DFT results

[r2SCAN] HgZn₃S₂Se₂ (space group #38): mean electron mass = 0.12 electron masses
[HSE06] FeNi4 (space group Immm), +3% biaxial strain in the (100) plane: density of states within about 0.2 eV of the Fermi level = 0.382 states/eV per atom, spin polarisation near the Fermi level = -38.50 %, largest spin moment on one atom = 3.374 μB, energy relative to the unstrained cell = 18.35 meV/atom, mean in-plane stress, positive in tension = 8.039 GPa
[r2SCAN] K2Na2TiTe4 (space group C222) (remark: doubtful): mean electron mass = 3.19 electron masses
[PET-MAD-S 1.6 (machine-learned potential)] Ti₂Cr (space group #63), -2.4% [010] uniaxial strain: lowest optical phonon at the zone centre (negative if imaginary) = 126.6 cm⁻¹
[r2SCAN] In₅GaAs₂Sb₄ (space group #5), (001)-plane biaxial strain: +3%: lowest optical phonon at the zone centre (negative if imaginary) = 45.09 cm⁻¹
[AK13] K₂NaLiTeSe (space group #24) (remark: doubtful): hole mass (harmonic mean over directions) = 1.762 m_e
[r²SCAN-L] HfZrSbN (space group #187): volume = 17.2 Å³ per atom
[SevenNet-0 (machine-learned potential)] FeCo₄Mn (space group #191), +2.4% strain along [0001], no Poisson relaxation: energy relative to the unstrained cell = 5.700 meV/atom, uniaxial stress, positive in tension = 6.760 GPa
[PET-MAD-S 1.6 (machine-learned potential)] InGa₃PAs₃ (space group #25): volume = 23.5 Å³ per atom
[r2SCAN] MgHgSn₂P₄ (space group #82), -0.8% [001] uniaxial strain: lowest optical phonon at the zone centre (negative if imaginary) = 52.60 cm⁻¹
[HISS] InGa2Sb3 (space group I-4m2): computed band gap = 0.72 eV
[HSE06] K₂TlVSe₄ (space group #121), 1.5 GPa: computed band gap = 2.08 eV
[r2SCAN] SnSi₉ (space group #44): energy of formation = 0.05 eV per atom
[optB88-vdW] rocksalt indium nitride, (110)-plane biaxial strain: -0.8%: lowest optical phonon at the zone centre (negative if imaginary) = 239.3 cm⁻¹
[PBEsol] Ag3AuTeSe (space group R3), +0.8% biaxial strain in the (0001) plane: volume = 23.1 Å³ per atom
[MS-PBEl] ZnSnBi₂ (space group #122), -0.75% [001] uniaxial strain: density of states within about 0.2 eV of the Fermi level = 0.105 states/eV per atom
[rev-vdW-DF2] AuPS₂ (space group #8): energy of formation = -0.17 eV per atom
[PBEsol] CdHgSTe (space group #6): shear modulus (Hill average) = 13.70 GPa, Young's modulus (Hill average) = 37.62 GPa, highest zone-centre vibration of the computed cell = 258.5 cm⁻¹, Poisson's ratio (Hill average) = 0.373, longitudinal speed of sound in a polycrystal = 3.185 km/s, transverse speed of sound in a polycrystal = 1.434 km/s
[PBEsol] NaTlFe₂S₄ (space group #5) (remark: doubtful: a reported test of magnetic order or of stability may not show what is said of it): net moment = 0.00 μB per atom
[SCAN] SrCaBiBr (space group #160) (remark: doubtful: it includes the strain energy of another functional's geometry): energy of formation = -1.52 eV per atom
[LDA] Rh₂Cu (space group #139): density of states within about 0.2 eV of the Fermi level = 1.346 states/eV per atom, mean Fermi velocity = 3.347 10⁵ m/s
[PBEsol] Hf₃CuZn₂ (space group #123): lowest optical phonon at the zone centre (negative if imaginary) = 76.88 cm⁻¹
[PBEsol] MgCu₂In (space group #123): lowest optical phonon at the zone centre (negative if imaginary) = 39.86 cm⁻¹
[r2SCAN] BaHfF₆ (barium hexafluorohafnate) (space group #166) (remark: doubtful: two programs disagree under PBEsol): lowest optical phonon at the zone centre (negative if imaginary) = -58.33 cm⁻¹